{"formula": "(101)-oriented alpha-cristobalite SiO2 with 4.9 Q3 Si-OH surface sites per nm²", "case": "band of the symmetric Si-C stretch of CH3 bonded to Si (mixed with the symmetric Si-O stretch of O bonded to two Si; one mode per cell) at the reacting site before the step O-SiMe3* + SiH2(NEt2)2 → O-SiH2(NEt2)* + SiMe3(NEt2) (earlier: SiMe3(NMe2) binds at O-H and loses NMe2 as HNMe2), cell covering 1.6 square nanometres", "xc": "DFT-PBEsol", "remark": "such values missed their lab check in r2SCAN+rVV10; less sure, as it couples to atoms that were held", "harmonic wavenumber [cm-1]": 586}
{"formula": "glassy Ga2O3", "case": "Ga atom (neighbours O at 1.87, 1.88, 1.93, 1.94 and 2.11 Å; nearest metal Ga at 2.85 Å; 3.89 Å from the defect) at an O vacancy holding one H (charge 0; as H on metal; the missing O was bonded to 3 Ga; nearest metals Ga at 1.6 Å, Ga at 1.8 Å, Ga at 2.3 Å, Ga at 3.3 Å and Ga at 3.7 Å)", "xc": "DFT-r2SCAN", "remark": "not checked against measurements; a learned potential made the glass; this method's Ga and In couplings were 30 to 70% too small in two measured radicals; the isotropic part lacks core polarization; this form is never the stable one in HSE06", "isotropic ⁶⁹Ga hyperfine coupling [MHz]": 61.8, "principal ⁶⁹Ga hyperfine value (smallest in size) [MHz]": 59.9, "principal ⁶⁹Ga hyperfine value (middle in size) [MHz]": 60.2, "principal ⁶⁹Ga hyperfine value (largest in size) [MHz]": 65.2}
{"formula": "surface reaction ZrBr4* + SiCl3* → ZrBr3* + SiBrCl3* on the Si-terminated ZrSi2(021) surface (axes c < a < b)", "xc": "RPBE//rev-vdW-DF2", "remark": "close to its periodic image, so may depend on the cell's size; only an estimate, as no saddle converged; further bonds break past the saddle", "activation barrier from the separately adsorbed reactants [eV]": 1.62}
{"formula": "Ru(CH2CHCH2)2* + O* -> Ru(CH2CHCH2)* + CH2CHCH2O* on Ru (0001)", "xc": "rev-vdW-DF2", "remark": "the saddle is only one stage's, and another may be higher; a lower path, on which other bonds change too, may exist; the barrier may be far too high, as the path may not begin at the reactant's lowest pose; DFT didn't follow the whole path", "Ru-C distance in the transition state (breaking bond) [Å]": 3.17, "C-O distance in the transition state (forming bond) [Å]": 1.95, "magnitude of the transition state's imaginary frequency (rigid slab) [cm-1]": 463, "net Bader charge on the adsorbate in the transition state [e]": -0.71, "zero-point correction to the forward barrier [eV]": 0.06}
{"formula": "trinickel silicide", "sg": "Pm-3m", "case": "Pd diffusion via vacancies, substitutional on the Ni site, paired with V_Ni", "xc": "optB86b-vdW on r2SCAN geometries", "remark": "not checked against measurements; an upper bound; activation energies built on it missed their lab check", "migration barrier (in all three dimensions) [eV]": 1.12, "top of the highest hop in which the guest moves (above the lowest guest-vacancy pair) [eV]": 0.76}
{"formula": "silicon-rich amorphous SiN:H containing 13 at.% hydrogen (modeled as Si52N56H16)", "case": "one NH3 molecule, energetically preferred site in one glass model, centered 1.14 Å from the nearest atom of the unperturbed network, closest approach H–N at 1.72 Å, guest at rest", "xc": "r2SCAN+rVV10", "remark": "the glass is a bond-switching model; bonds of the glass change; for the intact gas, which may also react with the glass", "harmonic wavenumber of the guest with the glass held still (7th highest mode) [cm-1]": 990, "harmonic wavenumber of the guest with the glass held still (8th highest mode) [cm-1]": 880, "harmonic wavenumber of the guest with the glass held still (9th highest mode) [cm-1]": 670, "harmonic wavenumber of the guest with the glass held still (10th highest mode) [cm-1]": 360, "harmonic wavenumber of the guest with the glass held still (11th highest mode) [cm-1]": 280, "harmonic wavenumber of the guest with the glass held still (12th highest mode) [cm-1]": 200}
{"formula": "alpha-cobalt", "case": "vacancy-mediated Pt diffusion on the Co sublattice, path: the lowest for long-range travel", "xc": "RPBE", "remark": "a rival form or path lies close; this method missed its lab check", "migration barrier at a hydrostatic volume change of -1.5% [eV]": 1.077, "migration barrier at a hydrostatic volume change of +1.5% [eV]": 1.044, "migration barrier at -2% biaxial strain in the (001) plane [eV]": 1.154, "migration barrier at +2% biaxial strain in the (001) plane [eV]": 0.872, "migration barrier at -1% strain under uniaxial stress along [100] in the most favourable orientation [eV]": 1.061, "migration barrier at +1% strain under uniaxial stress along [100] in the most favourable orientation [eV]": 1.027}
{"formula": "Ir(CH2CHCH2)(CO)3* dissociation to Ir(CH2CHCH)(CO)3* + H* on NH/Ir(211) with 7.7 NH species/nm²", "case": "1.82 nm² of surface per periodic cell", "xc": "rev-vdW-DF2", "remark": "this method missed its lab check on clean surfaces' barriers; the barrier may be far too high, as the path may not begin at the reactant's lowest pose; the barrier may be far too high, as the top wasn't joined to the reactant; no saddle, as the path falls straight to the products; further bonds break past the saddle", "energy of the proposed path's top relative to the gas-phase reactant [eV]": -1.98}
{"formula": "Ge(100)-(2×1), with one Cl on each dimer atom", "case": "etch step (*Ge)2GeCl2 + H2O(g) → (*Ge)GeCl2(OH) + *GeH (H2O breaking the Ge-Ge back bond; once the site has reacted with 1 Cl2), 1.28 nm² cell", "xc": "HSE06-D3(BJ)//r2SCAN+rVV10", "remark": "not checked against measurements; includes the strain of a crowded layer", "adsorption energy before reaction (negative if bound) [eV]": -0.36, "reaction energy (from the separated reactants to the product) [eV]": -0.39}
{"formula": "fluorinated monoclinic HfO2(-111) with 18.3 × 10¹⁴ F atoms/cm²", "case": "recoil ejection of F from the surface, single trajectory, topmost F bonded to 1 surface Hf atom and given 7.656 eV of kinetic energy along the outward normal, 1.31 nm² supercell, T = 0 K", "xc": "r2SCAN molecular dynamics", "kinetic energy of the F along the normal (at 6.35 fs) [eV]": 6.05, "kinetic energy of the F along the normal (at 13.81 fs) [eV]": 4.10, "kinetic energy of the F along the normal (at 21.24 fs) [eV]": 2.92, "kinetic energy of the F along the normal (at 31.92 fs) [eV]": 1.98, "kinetic energy of the F along the normal (at 44.6 fs) [eV]": 1.46, "kinetic energy of the F along the normal (at 58.98 fs) [eV]": 1.18}
{"formula": "Ti-O bond breaking by aqueous H2O2 in the TiF3-OSi(OH)3 cluster model of Ti silicate without splitting the etchant's O-O bond", "case": "with 3 extra explicit water molecules and 1 M etchant, route where the new group first attaches to the metal", "xc": "PBE0-D3(BJ)/SMD//B3LYP-D4", "remark": "this method missed its lab check; the change with temperature is unreliable; the metal has fewer neighbors than in many solids, so may react far more easily than its film; the metal may hold too few waters; ωB97M-V's barriers on metals are below measured ones; forms with a further bridge, which can be much lower, were left out", "log10 of the Eyring rate per bond in s⁻¹ (80 °C, 1 mol/L of etchant)": 9.1}
{"formula": "an extra Ni atom in amorphous Y2O3", "case": "charge -1, mean over cells' lowest sites", "xc": "DFT-r2SCAN", "remark": "this method missed its lab check; a learned potential made the glass; charge or spin leaves the guest in some cells", "distance from Ni to its nearest atom [Å]": 1.87}